Computed values

Mo (#229), (100) cleavage through a layer of substitutional Cd on Mo sites, 2.52 Cd per nm² or 1 per 4 primitive cells of the plane, neutral cell, cut between atomic planes 1.58 Å apart by RPBE on rescaled r²SCAN geometries (remark: not checked against measurements; may be of another magnetic state) => relaxed work of separation W_sep (both surfaces combined) 4.73 J/m2
gas-phase proton-transfer reaction WO2Cl2 + HBr → WO2BrCl + HCl by ωB97X-D3(BJ) => molar activation entropy from infinitely separated reactants along the singlet reaction path at 1 bar and 298 K -148.0 J/(mol K), ΔE_ZPE (singlet TS minus separated reactants) -2.3 kJ/mol
bare Al(111), ordered monolayer of the phosphonic acid C4H11O3P (R-PO(OH)2 → RPO3* + H2, R = butyl) by optB88-vdW on rev-vdW-DF2 geometries (remark: this kind of calculation missed its lab check; at one density or more, the molecules pull a cation off the surface, and may etch it) => energetically most favorable coverage on a per-molecule basis (out of 3.63, 4.15 and 4.84) 4.84 molecules/nm²
glassy InGaZnO4, O atom (bonded to 2 In and 1 Ga; 3.81 Å from the defect) at an O vacancy with one H 2.2 Å away (charge -1; as H on metal; the missing O was bonded to 1 Ga and 2 Zn; the metals nearest to the vacant site are Zn at 1.6 Å, Ga at 1.7 Å, Zn at 1.7 Å, Zn at 2.7 Å and Zn at 3.3 Å) by HSE06 on r²SCAN geometries (remark: such values missed their lab check; a learned potential made the glass; it may ionize in a larger cell; metals trap two of the electrons, and in HSE06 such forms are almost never as stable as charge +1) => C_Q (e²qQ/h) of ¹⁷O 5.11 MHz
clean β-Si3N4(10-10) surface, surface N atom (bonded to 4 Si; 1.9 Å below the adsorbate-free surface's top heavy atom) beside intact adsorbed acetic acid, coverage 0.76 per nm² by r²SCAN ΔSCF on r²SCAN+rVV10 geometries (remark: its lab check passed, but had no case like this; at best metastable, as a reacted form is lower; a bond of the surface opens) => N 1s core-level binding energy (CLBE, from the surface's pre-adsorption vacuum level, aligned to one measured peak) 404.30 eV, ΔBE(N 1s) vs. the substrate peak 0.79 eV, N 1s initial-state shift vs. the substrate line 1.24 eV, final-state term of ΔE_B(N 1s) relative to the substrate peak -0.45 eV
rutile TiO2 (P42/mnm), Mn on Ti's site, charge 0, spin 3/2, about D2h symmetry, nucleus: O with 1 Mn at 1.90 Å and 2 Ti at 1.93 to 2.00 Å, 1.9 Å from the atom with the most spin, mean of 4 alike by HSE06 => ¹⁷O A-tensor eigenvalue of smallest magnitude -1.85 MHz, principal component of A(¹⁷O) with the second-largest magnitude -3.87 MHz, oxygen-17 hyperfine interaction tensor eigenvalue farthest from zero 7.35 MHz, core correction A_1c to the ¹⁷O Fermi-contact hyperfine coupling -0.09 MHz
GeSe with an amorphous structure, reaction Ge-Se + NH3 → Ge-NH2 + H-Se of one molecule with one Ge-Se bond, at one 2.43 Å bond picked for a low transition state, with the attacked Ge bonded to 2 Se and 2 Ge, and the leaving Se to 2 Ge at an angle of 94° to the bond by transition-state theory on r²SCAN+rVV10 (remark: not checked against measurements; a learned potential made the glass; the highest of 2 saddles; no tunnelling or back reaction) => lg A at 900 °C (prefactor A in s⁻¹, incl. ZPVE contribution) 13.2
diamond cubic Si (Fd-3m), S on Si's site next to interstitial H, charge 0, spin 1/2, about C3v symmetry, nucleus: Si with 1 S at 2.33 Å and 3 Si at 2.34 to 2.35 Å, with the most spin, mean of 3 alike by DD-PBE0 on HSE06 geometries (remark: the cell is far too small for this state; the isotropic part lacks core polarization) => ²⁹Si isotropic hyperfine coupling constant -28.9 MHz, axial component b of the ²⁹Si hyperfine tensor (A∥ = a + 2b) -7.70 MHz
baddeleyite-type HfO2, (Y_Hf–Zr_Hf) defect complex, charge +1, spin 1, about C1 symmetry, nucleus: Hf with 7 O at 2.06 to 2.18 Å, 2.17 Å from the atom with the most spin by DD-PBE0 on HSE06 geometries (remark: the isotropic part lacks core polarization) => isotropic hyperfine coupling constant of ¹⁷⁷Hf -8.65 MHz, dipolar ¹⁷⁷Hf hyperfine coupling constant T (A∥ = a_iso + 2T) -0.32 MHz
MFM capacitor at V = 0 (film: Pca21 Hf0.5Zr0.5O2 (001), both electrodes: Pd (110)), 8 cation planes thick, ordered alloy, fcc Pd strained to fit the film, abrupt single-domain model, polarization counted from cubic fluorite, polarized from bottom to top, with one O moved from the film's outermost layer into the electrode at the top interface, one per 79 Å², neutral cell by r²SCAN+rVV10 (remark: not checked against measurements; an electrode reconstructed; the defect may be spread over several sites) => distance between the vacant site and its nearest Zr neighbour in the relaxed structure 2.08 angstrom, distance between the vacant site and its nearest Pd neighbour in the relaxed structure 2.09 angstrom, distance between the vacant site and its nearest O neighbour in the relaxed structure 1.88 angstrom, distance between the vacant site and its nearest Hf neighbour in the relaxed structure 1.91 angstrom, shortest O–Pd separation of the relocated O after relaxation 2.02 angstrom
otherwise Cl-passivated Ge(001)-2×1 surface, reaction SiCl4(g) → SiCl3* + Cl* (dissociative adsorption) at the two atoms of one dimer (bare Ge and bare Ge), 2.56 nm² cell by transition-state theory on HSE06-D3(BJ)//r²SCAN+rVV10 with a ωB97M-V cluster correction (remark: r2SCAN+rVV10 missed its lab check on barriers) => log₁₀ of the rate of crossing the barrier from the gas, per free site, in s⁻¹, at p = 1 Torr and T = 300 °C -2.4, log₁₀ of the rate of crossing the barrier from the gas, per free site, in s⁻¹, at p = 1 Torr and T = 400 °C -1.8, log₁₀ of the rate of crossing the barrier from the gas, per free site, in s⁻¹, at p = 1 Torr and T = 500 °C -1.4, log10 k (s⁻¹) for barrier crossing from the adsorbed state, 300 °C 2.5, log10 k (s⁻¹) for barrier crossing from the adsorbed state, 400 °C 3.9, log10 k (s⁻¹) for barrier crossing from the adsorbed state, 500 °C 5.0
α-cristobalite SiO2 (101) with silanol number α_OH = 4.9 nm⁻² (single silanols), Cl atom (bonded to In; accepting 2 H bonds from O) of intact adsorbed InMe2Cl, coverage 0.61 per nm² by PBEsol ΔSCF on r²SCAN+rVV10 geometries (remark: not checked against measurements) => core-level Cl 2p3/2 binding-energy shift (relative to Cl bonded to In in gaseous InMe2Cl) -0.21 eV
the reaction HCOOH* → CHOH* + O* on Ru(0001) precovered with 2.9 PF3 per nm², 1.02 nm² cell by rev-vdW-DF2 => O-C bond length in the transition state (breaking bond) 1.76 angstrom, modulus of the imaginary harmonic frequency of the transition structure on a rigid slab 311 cm^-1, q_ads(TS), net Bader charge -0.57 e, zero-point energy correction to the forward activation energy -0.04 eV
Ni2Si (#62), Cu_Ni defect, the lowest of the inequivalent sites by optB86b-vdW on r²SCAN geometries (remark: not checked against measurements) => dissolution energy of Cu with elemental bulk Cu and Ni as reference states 0.81 eV
MgO (Fm-3m), Re on Mg's site, charge +2, 3 unpaired electrons by HSE06 => onsite force constant Φ_ii of the rhenium atom along any direction 37.5 eV/Å²
dissociation of adsorbed CH3CH(CH3)N into CH3C(CH3)N* and H* on Al-terminated NiAl(100) by optB88-vdW//rev-vdW-DF2 (remark: the same calculation in rev-vdW-DF2 missed its lab check) => activation energy (E_a) relative to the adsorbed reactant state 0.20 eV
In–O bond cleavage in InCl2(H2O)-OIn(OH)2(H2O) (a cluster model of In2O3) by HF2⁻ in aqueous solution, 3 further explicit waters, etchant at 1 mol/L, a path on which the metal first binds the new group by ωB97M-V/SMD//B3LYP-D4 (remark: this method missed its lab check; the change with temperature is unreliable; the metal has fewer neighbors than in many solids, so may react far more easily than its film; the metal may hold too few waters; ωB97M-V's barriers on metals are below measured ones; forms with a further bridge, which can be much lower, were left out) => largest free energy barrier at 80 °C measured from the reactants or any preceding minimum 43.6 kJ/mol, log10(k_Eyring/s⁻¹) per bond at 80 °C with 1 mol/L etchant 6.4
short-circuited V(110)/wurtzite GaN(0001)/V(110) capacitor, 8 cation planes thick, bcc V strained to fit the film, single domain by r²SCAN+rVV10 (remark: the same calculation in HSE06 missed its lab check; an interface reacted; a band edge is near the Fermi level in r2SCAN+rVV10, so carriers may spill into the film; in GaN, electron barriers came out too high and hole barriers too low) => n-type SBH (polarization away from the interface) 0.01 eV, Schottky barrier for electrons Φ_Bn (P toward the contact) 1.20 eV, hole Schottky barrier height with polarization pointing away from the interface 2.28 eV, Schottky barrier for holes Φ_Bp (P toward the contact) 1.09 eV
F⁻-assisted Ge–Si bond oxidation by H2O2 in water for the Ge(OH)3-SiH3 cluster model of SiGe, 3 further explicit waters, etchant at 1 mol/L, its parts already together, multistep oxidation by r²SCAN-D4/SMD//B3LYP-D4 (remark: this method missed its lab check) => Gibbs free energy of association of the separated reactants into the reactant complex at 25 °C 1.6 kJ/mol, free energy of the Si–F bond-forming transition state TS1 relative to the isolated reactants at 25 °C 37.5 kJ/mol, ΔG for forming the first intermediate from the separated reactants at 25 °C, prior to bond cleavage 13.6 kJ/mol, Gibbs energy at 25 °C of the second transition state, where the germanium–silicon bond breaks, referenced to infinitely separated reactants 26.3 kJ/mol, ΔG(INT2) vs. separated reactants (bond broken, site left vacant, 25 °C) -13.5 kJ/mol, ΔG(25 °C) for separated reactants → TS3 (H transfer accompanying Si–O formation) -6.0 kJ/mol
SiO2/4H-SiC(1-100) interface with one nearby C atom replaced by Si, 0.2 Å into the amorphous SiO2 from interface 2, at a site bonded to 1 O + 3 Si by TASK (remark: one site in one model; its depth differs with its charge; the same calculation in HSE06 missed its lab check) => defect effective U parameter centered on charge state +1 0.80 eV, defect effective U parameter centered on charge state 0 2.95 eV
4H-SiC(0001) surface with 1 ML OH (one per outermost Si atom), ordered monolayer of the aminosilane C14H16F17NSi (O-H* + R-SiMe2(NMe2) → O-SiMe2R* + HNMe2, R = 1H,1H,2H,2H-perfluorodecyl), 2.44 molecules per nm², 1 per cell by rev-vdW-DF2 (remark: this kind of calculation missed its lab check; on the hexagonally stacked one of this polytype's two terraces) => monolayer thickness (top atom of the uncoated surface to top atom of the molecules, excluding H) 11.9 angstrom
vapor-phase reaction of the amidinate Rh(Me-amd)(CO) with HF yielding RhH(Me-amd)F(CO), Me-amd: N,N'-dimethylacetamidinate by transition-state theory with Eckart tunneling on ωB97M-V//ωB97X-D3(BJ) (remark: this method missed its lab check on rates; may be far slower at low pressure) => high-pressure-limit log₁₀(reaction efficiency per collision) at 100 °C -5.9, high-pressure-limit log₁₀(reaction efficiency per collision) at 200 °C -5.5, high-pressure-limit log₁₀(reaction efficiency per collision) at 300 °C -5.3, high-pressure-limit log₁₀(reaction efficiency per collision) at 400 °C -5.1
cubic In2O3, (N_O–Vac_In) defect complex, on the In site with 6 O neighbours at a mean 2.19 Å, net spin 1 μB at charge +3 and 0 μB at charge +2 by r2SCAN (remark: it has rearranged away from the named sites; one charge is never the lowest (negative U); the same atoms are lower as another defect; one charge would lose its carrier to a band; the host itself traps this carrier about as well; this method missed its lab check) => (2+/3+) CTL above the VBM -0.33 eV, (2+/3+) CTL below the CBM 2.00 eV
clean Rh(111) surface, band of the Rh-N stretch of NH2 bonded to N and Rh (mixed with the skeletal bend at NH bonded to N and two Rh; one mode per cell) at the reacting site after the step N2H4 → NHNH2* + H* (N2H4 dissociates at a bond to H), 1.0 nm² cell by r²SCAN+rVV10 (remark: the product may have lower forms) => average length of the bonds undergoing the stretching vibration 2.116 angstrom, axial component of the bond's Cartesian interatomic force constant 5.2 eV/Å², share of the assigned vibration in the band 48 %